crystal & symmetry & system & functional & result \\
\hline
Al1 Ga1 In1 Sb3 & P3m1, #156 & - & r²SCAN & cell parameter a 4.446 Å; c-axis lattice parameter 21.81 Å \\
Ga3 O2 Sc9 & P$\bar{3}$m1, #164 & zinc dopant on a gallium site (site 2 of 2), 1 in 6 & HSE & N(E) within ~0.4 eV of E$_{F}$ 0.700 states/eV per atom \\
Mo1 Nb2 Se8 W1 & P3m1, #156 & neutral niobium vacancy defect (site 2 of 2), 36-atom cell & r²SCAN & N(E) within ~0.4 eV of E$_{F}$ 0.354 states/eV per atom \\
demicheleite-(Cl) (BiSCl) & Pnma & Mg substituting for Bi, 12.5% Mg & r2SCAN+D3(BJ) & cell parameter a 8.407 Å; unit cell dimension b 3.984 Å; c-axis lattice parameter 9.055 Å; avg. dopant–NN distance (5 neighbors) 2.580 Å; ΔV$_{atom}$/V$_{atom}$ -2.064 % \\